DFT results

Compound  Symmetry  Functional  Result
triclinic Ag1 Cu7 Pd4  #2  r²SCAN  mean Bader charge (Pd) -0.28 e; mean Bader charge (Cu) 0.17 e; mean Bader charge (Ag) -0.02 e
orthorhombic Bi4 Pd3 Sr2  #69  r²SCAN+rVV10  mean Bader charge (Sr) 1.40 e; mean Bader charge (Pd) -0.58 e; mean Bader charge (Bi) -0.27 e
hexagonal Al1 C2 Mn3  #194  r²SCAN  mean Bader charge (Mn) 0.78 e; mean Bader charge (Al) 0.35 e; mean Bader charge (C) -1.34 e
tetragonal Fe1 Ni1 Pd1 Pt1  #119  r²SCAN  mean Bader charge (Fe) 0.84 e; mean Bader charge (Ni) 0.23 e; mean Bader charge (Pd) -0.31 e; mean Bader charge (Pt) -0.76 e
cubic Cr4 Ga17 Pt1  #216  r²SCAN  mean Bader charge (Cr) 0.32 e; mean Bader charge (Pt) -1.31 e; mean Bader charge (Ga) 0.00 e
rhombohedral Sr2 Zn7  #166  r²SCAN  mean Bader charge (Sr) 1.28 e; mean Bader charge (Zn) -0.37 e
tetragonal Al4 La1 Pd2 Si1  #129  r²SCAN  mean Bader charge (La) 1.53 e; mean Bader charge (Pd) -2.98 e; mean Bader charge (Al) 1.58 e; mean Bader charge (Si) -1.89 e
orthorhombic In3 Pd1  #62  r²SCAN  mean Bader charge (Pd) -0.84 e; mean Bader charge (In) 0.28 e
tetragonal Fe3 Hf2 Zr1  #123  r²SCAN  mean Bader charge (Hf) 1.26 e; mean Bader charge (Zr) 1.26 e; mean Bader charge (Fe) -1.26 e
ScMgAgGa  F-43m  r²SCAN  mean Bader charge (Sc) 1.46 e; mean Bader charge (Mg) 1.56 e; mean Bader charge (Ag) -1.48 e; mean Bader charge (Ga) -1.55 e
rhombohedral La6 N1 Pt1 Rh2  #146  r²SCAN  mean Bader charge (La) 1.23 e; mean Bader charge (Rh) -1.86 e; mean Bader charge (Pt) -1.81 e; mean Bader charge (N) -1.83 e
triclinic Bi2 Cu1 O7 V1  #2  r²SCAN+U  mean Bader charge (Bi) 2.05 e; mean Bader charge (Cu) 1.30 e; mean Bader charge (V) 2.24 e; mean Bader charge (O) -1.09 e
monoclinic Ag2 Ca1 O6 Se2  #12  r²SCAN  mean Bader charge (Ag) 0.69 e; mean Bader charge (Ca) 1.66 e; mean Bader charge (Se) 1.96 e; mean Bader charge (O) -1.16 e
NbPd6Au  P4/mmm  r²SCAN  mean Bader charge (Nb) 1.59 e; mean Bader charge (Pd) -0.23 e; mean Bader charge (Au) -0.23 e
triclinic Cl6 Mn1 Pd1 Tl1  #1  r²SCAN+U+rVV10  mean Bader charge (Tl) 0.79 e; mean Bader charge (Mn) 1.56 e; mean Bader charge (Pd) 0.68 e; mean Bader charge (Cl) -0.51 e
BaZrSe3  Pnma  r²SCAN+rVV10  mean Bader charge (Ba) 1.45 e; mean Bader charge (Zr) 2.06 e; mean Bader charge (Se) -1.17 e
monoclinic Ca1 Rb2 Se4 U1  #10  r²SCAN+rVV10  mean Bader charge (Rb) 0.79 e; mean Bader charge (Ca) 1.50 e; mean Bader charge (U) 2.01 e; mean Bader charge (Se) -1.27 e
monoclinic C10H18N2O8Zn  #14  r²SCAN+rVV10  mean Bader charge (N) -1.31 e; mean Bader charge (H) 0.20 e; mean Bader charge (Zn) 1.45 e; mean Bader charge (C) 0.77 e; mean Bader charge (O) -1.26 e
tetragonal Ga1 Mg3 Zn2  #123  r²SCAN  mean Bader charge (Mg) 1.54 e; mean Bader charge (Zn) -1.55 e; mean Bader charge (Ga) -1.53 e
triclinic F19 Mg1 O5 V6  #1  r²SCAN+U+rVV10  mean Bader charge (Mg) 1.80 e; mean Bader charge (V) 2.44 e; mean Bader charge (O) -0.86 e; mean Bader charge (F) -0.64 e
tetragonal Hg1 Mg1 Se2  #122  r²SCAN+rVV10  mean Bader charge (Mg) 1.65 e; mean Bader charge (Hg) 0.44 e; mean Bader charge (Se) -1.05 e
TaNi14Cu  P4/mmm  r²SCAN  mean Bader charge (Ta) 1.29 e; mean Bader charge (Ni) -0.10 e; mean Bader charge (Cu) 0.10 e
monoclinic Ca1 Mg1 N3 Pu1  #11  r²SCAN  mean Bader charge (Ca) 1.44 e; mean Bader charge (Mg) 1.70 e; mean Bader charge (Pu) 2.04 e; mean Bader charge (N) -1.73 e
monoclinic Ba8 Ga2 Sn1  #12  r²SCAN  mean Bader charge (Ba) 0.85 e; mean Bader charge (Ga) -2.22 e; mean Bader charge (Sn) -2.37 e
orthorhombic Ag2 O5 Sr3  #71  r²SCAN  mean Bader charge (Ag) 0.77 e; mean Bader charge (Sr) 1.58 e; mean Bader charge (O) -1.26 e
tetragonal Au4 Mn1 Sc1  #123  r²SCAN  mean Bader charge (Sc) 1.71 e; mean Bader charge (Mn) 1.05 e; mean Bader charge (Au) -0.69 e
orthorhombic Pa1 S4 Tl3  #65  r²SCAN+rVV10  mean Bader charge (Tl) 0.61 e; mean Bader charge (Pa) 2.29 e; mean Bader charge (S) -1.03 e
orthorhombic Cr6 Ge6 Mg1  #38  r²SCAN  mean Bader charge (Mg) 1.64 e; mean Bader charge (Cr) 0.51 e; mean Bader charge (Ge) -0.79 e
orthorhombic C5H8Cu2N4  #33  r²SCAN+rVV10  mean Bader charge (Cu) 0.74 e; mean Bader charge (C) 0.53 e; mean Bader charge (N) -1.39 e; mean Bader charge (H) 0.18 e
tetragonal Rh3 Zn5  #139  r²SCAN  mean Bader charge (Rh) -0.59 e; mean Bader charge (Zn) 0.35 e
Bi2Cu2O2TeSe  P4mm  r²SCAN  mean Bader charge (Bi) 1.72 e; mean Bader charge (Cu) 0.32 e; mean Bader charge (O) -1.24 e; mean Bader charge (Te) -0.70 e; mean Bader charge (Se) -0.90 e
hexagonal Ni6 Ti1 W1  #187  r²SCAN  mean Bader charge (Ti) 1.49 e; mean Bader charge (W) 0.79 e; mean Bader charge (Ni) -0.38 e